When the recoil ejection of OH from the surface of HBr-modified a-HfO₂ (0.8 HBr per nm² added to the bare surface) (COM kick to OH along the outward normal, E_recoil = 8.44 eV, 2 O-Hf bonds to slab, group's O at depth 1.17 Å from topmost atom, A_cell = 1.19 nm², T = 0 K, one run) is calculated with r2SCAN molecular dynamics (remark: a learned potential made the glass), the normal kinetic energy of OH at 62.64 fs is 0.93 eV and the normal kinetic energy of OH at 79.29 fs is 0.69 eV.